We ran DFT (r2SCAN) on CaAl₂Te₄ in P4/nbm ((001) plane strained biaxially by -1%) and found that its ΔE vs. the undeformed cell is 1.182 meV per atom and its average in-plane normal stress (+ tensile, − compressive) is -0.605 GPa. When Cu2B2S3Se in C2 (-1% biaxial strain in the (001) plane) is calculated with DFT-PBEsol, the ΔE vs. the undeformed cell is 1.906 meV per atom and the average in-plane normal stress (+ tensile, − compressive) is -2.139 GPa. We ran DFT (LDA) on SrPtTeO₆ in P312 ((0001) plane strained biaxially by -1.5%) and found that its ΔE vs. the undeformed cell is 5.581 meV per atom and its average in-plane normal stress (+ tensile, − compressive) is -4.287 GPa. When ordered Mg₀.₂₅Cd₀.₅Hg₀.₂₅S in I-42m ((001) biaxial strain, ε_∥ = +1%, ε_⊥ = 0) is calculated with PET-OMat-S (machine-learned potential), the ΔE vs. the undeformed cell is 1.743 meV per atom and the average in-plane normal stress (+ tensile, − compressive) is 1.070 GPa. When Heusler TiFe₂Sn (sheared by +3.6% between the [001] and [110] axes) is calculated with MACE-MPA-0 (machine-learned potential), the ΔE vs. the undeformed cell is 5.859 meV per atom and the shear stress is 3.796 GPa. When Ca₂VAsO₇ in Cm ([100] axis strained uniaxially by +1%) is calculated with PET-MAD-S 1.6 (machine-learned potential), the ΔE vs. the undeformed cell is 0.476 meV per atom and the stress along the uniaxial loading direction (positive for tension) is 1.055 GPa. We ran PET-MAD-S 1.6 (machine-learned potential) on ordered Mg₀.₅Cd₀.₅SiP₂ in I-4 ((001) plane strained biaxially by +1.2%) and found that its ΔE vs. the undeformed cell is 1.790 meV per atom and its average in-plane normal stress (+ tensile, − compressive) is 1.094 GPa. When chalcostibite CuSbS2 in Pnma (+1% uniaxial strain along [001]) is calculated with PET-OMat-S (machine-learned potential), the ΔE vs. the undeformed cell is 0.295 meV per atom and the stress along the uniaxial loading direction (positive for tension) is 0.448 GPa. When Y2O2Te in I4/mmm (+1.6% uniaxial strain along [100]) is calculated with DFT (r2SCAN), the ΔE vs. the undeformed cell is 2.604 meV per atom and the stress along the uniaxial loading direction (positive for tension) is 2.806 GPa. We ran DFT (LDA) on ordered PbCdS₁.₅Te₀.₅ in Pm ([010] axis strained uniaxially by +3%) and found that its ΔE vs. the undeformed cell is 2.897 meV per atom and its stress along the uniaxial loading direction (positive for tension) is 1.084 GPa. When RbTlPdF3Br in Pm (-2% biaxial strain in the (001) plane) is calculated with vdW-DF, the ΔE vs. the undeformed cell is 2.579 meV per atom and the average in-plane normal stress (+ tensile, − compressive) is -0.856 GPa. When TiMo₇ in P4/mmm ((001) plane strained biaxially by -3%) is calculated with PET-OMat-S (machine-learned potential), the ΔE vs. the undeformed cell is 40.76 meV per atom and the average in-plane normal stress (+ tensile, − compressive) is -14.33 GPa. When Cd2Zn3S3Se2 in Imm2 (+2% biaxial strain in the (010) plane) is calculated with Stillinger-Weber (force field), the ΔE vs. the undeformed cell is 7.374 meV per atom and the average in-plane normal stress (+ tensile, − compressive) is 2.536 GPa. We ran mBEEF on magnesium cyanamide in R-3m ((11-20) plane strained biaxially by +1%) and found that its ΔE vs. the undeformed cell is 1.399 meV per atom and its average in-plane normal stress (+ tensile, − compressive) is 2.935 GPa. When quicklime (sheared by +3% between the [110] and [001] axes) is calculated with optB86b-vdW, the ΔE vs. the undeformed cell is 2.915 meV per atom and the shear stress is 2.257 GPa. We ran DFT (r2SCAN) on MgCd4S2Se3 in Imm2 (+1.5% biaxial strain in the (001) plane) and found that its ΔE vs. the undeformed cell is 1.625 meV per atom and its average in-plane normal stress (+ tensile, − compressive) is 0.634 GPa.